Computed values

Task: estimate the G0W0@r²SCAN result for Ti2Ni-type Mg2Pd.
Answer: inelastic lifetime τ of 2 eV electrons in the G0W0 approximation 8.2 fs, inelastic mean free path of electrons at 2 eV from one-shot GW 4.6 nm, inelastic mean free path of electrons at 5 eV from one-shot GW 1.1 nm, τh at 2 eV (G₀W₀) 9.7 fs and G0W0 hole inelastic mean free path at 2 eV 2.7 nm